Compound  Space group  System  Theory  Result
orpiment (As2S3)  P21/c  Bi substituting for As (site 2 of 2), 1 in 16  r²SCAN+D3(BJ)  lattice parameter a 4.286 Å; lattice parameter b 9.653 Å; unit-cell edge length c 12.24 Å; average distance from the dopant site to its 3 nearest neighbors 2.583 Å; change in average atomic volume 0.930 %
K4PtP2  R-3m, rhombohedral  substitutional Ba impurity at the K site (6-fold site), 1 in 16  r2SCAN meta-GGA  lattice parameter a 5.516 Å; unit-cell edge length c 26.88 Å; average distance from the dopant site to its 6 nearest neighbors 3.300 Å; change in average atomic volume 0.098 %
In2HfSiO7  Cm, monoclinic  -  r2SCAN meta-GGA  lattice parameter a 6.610 Å; lattice parameter b 8.806 Å; unit-cell edge length c 5.212 Å
BaCa4Mg  P4/mmm, tetragonal  -  r2SCAN meta-GGA  lattice parameter a 4.135 Å; unit-cell edge length c 14.98 Å
wurtzite GaAs  P63mc  Pt substituting for Ga, 4.17% Pt  r2SCAN meta-GGA  lattice parameter a 3.981 Å; unit-cell edge length c 6.619 Å; average distance from the dopant site to its 4 nearest neighbors 2.422 Å; change in average atomic volume -0.155 %
Zr2Ta2WC5  C2/m, monoclinic  substitutional Ti impurity at the Zr site, 1 in 6  r2SCAN meta-GGA  lattice parameter a 5.523 Å; lattice parameter b 3.188 Å; unit-cell edge length c 13.14 Å; average distance from the dopant site to its 6 nearest neighbors 2.245 Å; change in average atomic volume -1.257 %
pyrochlore La2Ir2O7  -  substitutional F impurity at the O site (next to 4 La), 1 in 28  r2SCAN meta-GGA  lattice parameter a 10.50 Å; average distance from the dopant site to its 4 nearest neighbors 2.333 Å; change in average atomic volume 0.259 %
epsilon-InSe  P-6m2  C substituting for Se (site 1 of 2), 1 in 16  r²SCAN+rVV10  lattice parameter a 4.010 Å; unit-cell edge length c 16.49 Å; average distance from the dopant site to its 3 nearest neighbors 2.167 Å; change in average atomic volume -2.496 %
HfTiW14  Cmmm, orthorhombic  -  r2SCAN meta-GGA  lattice parameter a 6.347 Å; lattice parameter b 9.023 Å; unit-cell edge length c 8.999 Å
CoGa2  P21/m, monoclinic  substitutional Al impurity at the Ga site (11-fold site), 1 in 24  r2SCAN meta-GGA  lattice parameter a 3.722 Å; lattice parameter b 10.34 Å; unit-cell edge length c 6.550 Å; average distance from the dopant site to its 11 nearest neighbors 2.671 Å; change in average atomic volume -0.088 %
ScPt2Si  Cmcm  -  r2SCAN meta-GGA  lattice parameter a 3.707 Å; lattice parameter b 9.826 Å; unit-cell edge length c 6.971 Å; mass per unit volume 12.12 g cm⁻³; ⟨dNN⟩ 2.515 Å; Si–neighbour distance averaged over the 9 closest atoms 2.590 Å
Ba3W2O9  R-3c, rhombohedral  substitutional Lu impurity at the Ba site, 1 in 6  HSE06 hybrid DFT  lattice parameter a 10.12 Å; unit-cell edge length c 14.34 Å; change in average atomic volume 0.223 %
Hf2Cr3Al  R-3m, rhombohedral  substitutional Ge impurity at the Al site, 1 in 4  r2SCAN meta-GGA  lattice parameter a 4.928 Å; unit-cell edge length c 12.91 Å; average distance from the dopant site to its 12 nearest neighbors 2.743 Å; change in average atomic volume -0.464 %
Cs2MgCdBi2  P-4m2, tetragonal  -  r2SCAN meta-GGA  lattice parameter a 5.039 Å; unit-cell edge length c 9.182 Å
FrGaS2  C2/c  -  HSE06 hybrid DFT  lattice parameter a 7.692 Å; lattice parameter b 12.60 Å; unit-cell edge length c 5.950 Å; mass per unit volume 4.447 g cm⁻³; ⟨dNN⟩ 2.659 Å; angle between the a and c axes of the conventional cell 112.4 degrees
tantalum diarsenide  -  slab cut parallel to the (101) plane, about 10 Å thick  GGA-PBEsol  lattice parameter a 3.393 Å; lattice parameter b 9.144 Å; ⟨dNN⟩ 2.659 Å; distance between the outermost atomic planes 8.564 Å